NbV3Mo2Si2 in Pmm2, +0.5% uniaxial strain along [010] | HSE06 hybrid DFT | cell volume per atom: 13.9 Å3/atom
Y₅ScNi₂Zn₄ in C2/m, No. 12 | r2SCAN meta-GGA | cell volume per atom: 20.7 Å3/atom
CaSn₂S₃ in P-3m1, No. 164, at 1.5 gigapascals | PBEsol+D3(BJ) | cell volume per atom: 22.3 Å3/atom
Mg₂Ag₃Cd₃ in P-6m2, No. 187 | PET-OMAD-S (machine-learned potential) | cell volume per atom: 18.4 Å3/atom